Calculated properties

Within r2SCAN+rVV10, a surface Hf atom (bonded to 3 O and 4 F, and to I of the adsorbate; 1.9 Å below the adsorbate-free surface's top heavy atom) beside reacted HfI4 (split into HfI3 (on F) and I (on Hf)) on surface-fluorinated (-111)-oriented monoclinic HfO2 (fluorine areal density 18.3 nm⁻²) (coverage 0.76 per nm²) (remark: the surface is metastable, as it has a lower form; other products may be lower) is found to have a min. Hf-O bond distance of 1.97 Å, a longest Hf-O bond distance of 2.33 Å, a min. Hf-F bond distance of 2.07 Å, a longest Hf-F bond distance of 2.56 Å and a surface–adsorbate Hf–I bond length of 2.76 Å.